[HSE06] tetragonal AlGa₂ZnBa (I4̄m2), neutral Ar at an interstitial site, 25-atom cell, chemical potentials of the pure elements (remark: doubtful: it includes the strain energy of another functional's geometry): formation energy E_f = 5.20 eV
[MACE-MPA-0 (machine-learned potential)] orthorhombic CoCrB (Fmmm), neutral vacancy on the Cr sublattice, 36-atom cell, chemical potentials of the pure elements: formation energy E_f = 1.81 eV